Calculated properties

| Formula | Symmetry | Method | Remark | Energy of mixing from ZrMoSi and ZrMoGe in the Pnma structure [meV/atom] |
|---|---|---|---|---|
| Zr2Mo2SiGe | #11 | DFT-HSE06 | doubtful: it includes the strain energy of another functional's geometry | -0.689 |